Simulation summary

Formula, Case, Theory, Remark, "Base-10 logarithm of the per-site net rate in s⁻¹ at 150 °C, assuming no competing reactions", "Base-10 logarithm of the per-site net rate in s⁻¹ at 250 °C, assuming no competing reactions", "Base-10 logarithm of the per-site net rate in s⁻¹ at 350 °C, assuming no competing reactions", "Base-10 logarithm of the per-site net rate in s⁻¹ at 450 °C, assuming no competing reactions"
TiN(111) fully covered by NH groups sitting where the next N atoms would be, "reaction N-H* + Ru(EtCp)2 → N-Ru(EtCp)* + EtCpH (Ru(EtCp)2 = bis(ethylcyclopentadienyl)ruthenium), 10 Pa gas pressure, 0.93 nm² cell", transition-state theory on optB88-vdW//r2SCAN+rVV10, r2SCAN+rVV10 missed its lab check on sticking probabilities; a structure isn't fully relaxed; crowded by its periodic images; the path was followed in a higher electronic state, -21.5, -17.2, -14.4, -12.4